DFT results

According to r2SCAN+D3(BJ), a neutral S antisite on the W site in WMoS<sub>2</sub>Se<sub>2</sub> (Cm) (periodic cell with 36 atoms) (remark: doubtful: the moment doesn't fit the electron count, so bands are partly filled on this k-mesh) has a total spin magnetic moment of the cell of 0.667 Bohr magnetons and a maximum local spin moment of 0.095 Bohr magnetons.
At the r²SCAN level, a substitutional B impurity at the N site (site 2 of 3) in Hf<sub>2</sub>Ti<sub>4</sub>C<sub>3</sub>N<sub>3</sub> (C2) (substitution level 1/9) (remark: doubtful) shows a substitution energy of 2.78 eV.
According to r2SCAN+D3(BJ)-ATM, a (100)-oriented surface of calcium gallium aluminum antimonide Ca<sub>3</sub>GaAl<sub>2</sub>Sb (Imm2) (film 8.6 angstroms in thickness) has a calculated band gap of 0.00 eV.
According to PBE+D3(BJ), a freestanding sheet of Bi<sub>2</sub>Te<sub>2</sub>Se (R-3m) (number of layers: 2) has an ionization potential (IP) of 5.07 eV.
At the GGA-PBEsol level, ZnSiO<sub>3</sub>(100) surface (C2/m) (film 5.9 angstroms in thickness) shows a specific surface energy of 0.74 J m⁻².
According to SevenNet-0 (machine-learned potential), a (100)-oriented surface of umangite (Cu<sub>3</sub>Se<sub>2</sub>) (film 12.8 angstroms in thickness) has a specific surface energy of 0.78 J m⁻².
According to GGA-PBEsol, the (10-10) surface of KAgBr2 (P-3m1) (7.3 Å film) has a specific surface energy of 0.13 J m⁻².
According to HSE, a (11-20)-oriented surface of barium scandium tantalum sulfide Ba<sub>2</sub>ScTaS<sub>6</sub> (R-3) (film 14.1 angstroms in thickness) has an ionization potential (IP) of 6.44 eV.